Crystal & Case & Method & Remark & E_vac − E_CBM [eV] \\
\hline
Ga2NCl & freestanding sheet & PW91 & - & 3.61 \\
ordered W0.5Mo0.5S2 & freestanding sheet, in-plane ε_xx = ε_yy = -0.5% & r2SCAN & - & 4.14 \\
ZrSnS4 & sheet & LDA & - & 6.49 \\
Sb2Se2Te & freestanding sheet, in-plane ε_xx = ε_yy = -1.6% & HSE06@PBE & doubtful & 4.15 \\
BiSbBr6 & freestanding sheet & LAK & - & 3.89 \\
ordered Sn0.5Ge0.5S & freestanding sheet, lattice fixed to that of SnGeSe2 & rev-vdW-DF2 & - & 3.91 \\
Al2SeS & sheet & PBEsol & - & 4.07 \\
BiPS3 & freestanding sheet & PBE+D3(BJ) & - & 4.83 \\
GeSSe & freestanding sheet & PBE & doubtful & 5.93 \\
ordered In0.5Ga0.5S & freestanding sheet, in-plane ε_xx = ε_yy = +1.5% & HSE06@PBE & doubtful & 4.31 \\
ordered Sn0.5Ge0.5SSe & freestanding sheet, ε = +2% along the shortest lattice translation, zero transverse strain & r2SCAN & - & 5.73 \\
stannic oxide (SnO2) & freestanding sheet, in-plane uniaxial ε = -1%, ⊥ shortest lattice translation & rSCAN & - & 5.42 \\